First-principles data

According to DFT (r2SCAN), the N_{O} defect in ordered Hf0.5Zr0.5O2 [Pc] (2Hf+1Zr-coordinated O site (mean 2.11 Å), net spin polarization 1 μB in the +2 charge state and 0 μB in the +1 charge state, +2 state taken in its metastable configuration) (remark: such values missed their lab check) has a relaxation energy (charge +2, from the geometry of charge +1) of 1.16 eV, a Huang Rhys factor (charge +2, from the geometry of charge +1) of 30, an effective phonon energy (charge +2, along the +2/+1 configuration coordinate) of 33 meV, a relaxation energy (charge +1, from the geometry of charge +2) of 1.30 eV, a Huang Rhys factor (charge +1, from the geometry of charge +2) of 33 and an effective phonon energy (charge +1, along the +2/+1 configuration coordinate) of 34 meV.